Simulation summary

Q: What does MS1 give for beryllium substituting for nickel in L12 Ni$_3$Ge (Pm$\bar{3}$m, No. 221) (1 in 24) (remark: doubtful: it includes the strain energy of another functional's geometry)?
A: The substitution energy is -0.24 eV.

Q: What does rev-vdW-DF2 give for Zr$_2$TiS$_4$Se$_2$ (Cm, No. 8)?
A: The heat of formation is -1.50 eV/atom.

Task: estimate the PBEsol+DMFT result for V$_4$W$_3$ (C2/m, No. 12).
Answer: calculated energy gap 0.00 eV

Task: estimate the r2SCAN-L result for a neutral iron antisite on the vanadium site (site 2 of 3) in V$_6$MoFe (P4/mmm, No. 123) (32-atom cell, from the pure elements) (remark: doubtful: it includes the strain energy of another functional's geometry).
Answer: formation energy -0.40 eV

Q: What does r²SCAN give for the (001) surface of PbF3 (Fm-3m) (9.0 Å film)?
A: The conduction band minimum below the vacuum level is 5.48 eV.

Task: estimate the r²SCAN result for the (001) surface of Fe2Ir (C2/m) (5.8 Å film).
Answer: net spin moment 2.42 μB per atom

Q: What does HSE give for Zn$_4$SSe$_2$Te (I$\bar{4}$, No. 82)?
A: The calculated largest spacing between adjacent energy levels near the Fermi level is 2.341 eV and the calculated E$_{LUMO}$ − E$_{HOMO}$ is 2.341 eV.

Q: What does HSE give for Hf$_2$ZrNi$_4$Ge$_2$Si$_2$ (Imm2, No. 44)?
A: The volume is 14.3 Å3/atom.

Q: What does LDA give for phosphorus substituting for sulfur in Y$_2$S$_2$Se (Immm, No. 71) (1 in 14)?
A: The total spin magnetic moment of the cell is 1 Bohr magnetons and the maximum site-projected spin moment is 0.578 Bohr magnetons.

Q: What does r²SCAN give for a neutral vacant selenium site in FeTeSe (P2/m, No. 10) (24-atom cell) (remark: doubtful: the moment doesn't fit the electron count, so bands are partly filled on this k-mesh)?
A: The total spin magnetic moment of the cell is 4.103 Bohr magnetons and the maximum site-projected spin moment is 2.492 Bohr magnetons.

Q: What does r²SCAN give for Mg$_2$Zn$_3$CdSe$_4$Te$_2$ (Cm, No. 8)?
A: The electron band mass is 0.15 m0.

Task: estimate the GGA-PBEsol result for Cd substituting for Ag in SrCaAgBi (F-43m) (1 in 8).
Answer: calculated E$_{LUMO}$ − E$_{HOMO}$ 0.000 eV

Task: estimate the LDA result for Ga2Al5N7 (Imm2).
Answer: calculated largest spacing between adjacent energy levels near the Fermi level 3.084 eV and calculated E$_{LUMO}$ − E$_{HOMO}$ 3.084 eV

Q: What does rVV10 give for a neutral native sulfur interstitial in Mg$_3$Zn$_5$S$_8$ (P3m1, No. 156) (48-atom cell, from the pure elements) (remark: doubtful: it includes the strain energy of another functional's geometry)?
A: The formation energy is 1.83 eV.

Q: What does HSE give for the (110) face of WMoGe$_4$ (P4/mmm, No. 123) (11.7 Å film)?
A: The calculated energy gap is 0.00 eV.

Q: What does BEEF-vdW give for a neutral vacant nitrogen site (site 2 of 3) in Ta$_4$Nb$_4$CN$_3$ (P3m1, No. 156) (48-atom cell, from the pure elements) (remark: doubtful: it includes the strain energy of another functional's geometry)?
A: The formation energy is 2.72 eV.

Task: estimate the GGA-PBEsol result for SrCaN$_4$ (C2, No. 5).
Answer: cell parameter a 6.391 angstrom, b-axis lattice constant 4.006 angstrom and c lattice constant 6.598 angstrom

Task: estimate the HSE result for BeZn$_3$Se$_4$ (P$\bar{4}$3m, No. 215).
Answer: calculated largest spacing between adjacent energy levels near the Fermi level 2.928 eV and calculated E$_{LUMO}$ − E$_{HOMO}$ 2.928 eV

Q: What does GGA-PBEsol give for Pd$_5$Au$_4$Ag$_2$ (P$\bar{1}$, No. 2) (remark: doubtful)?
A: The density of states within about 0.4 eV of the Fermi energy is 0.623 states/eV per atom.

Task: estimate the vdW-DF2 result for a neutral vacant chlorine site in a sheet of LaH$_2$Cl (72-atom cell) (remark: doubtful).
Answer: conduction band minimum below the vacuum level 4.17 eV

Q: What does TM give for a neutral copper antisite on the palladium site in PdCuAl$_2$ (P4/mmm, No. 123) (32-atom cell)?
A: The density of states within about 0.4 eV of the Fermi energy is 0.209 states/eV per atom.

Task: estimate the PET-MAD-S 1.6+D3(BJ) (machine-learned potential) result for ZrSe$_2$I$_2$ (C2/m, No. 12) (remark: without LO-TO splitting).
Answer: ω$_{max}$(Γ) 317 cm⁻¹

Q: What does r²SCAN give for a neutral native zirconium interstitial in TlCuZrSe$_3$ (Cmcm, No. 63) (36-atom cell)?
A: The largest displacement magnitude among host-lattice atoms is 0.441 angstrom.

Task: estimate the GGA-PBEsol result for copper substituting for rhodium (next to 4 Rh, 8 Ti and 2 V) in Ti$_6$VRh$_5$ (C2/m, No. 12) (1 in 15).
Answer: density of states within about 0.4 eV of the Fermi energy 0.871 states/eV per atom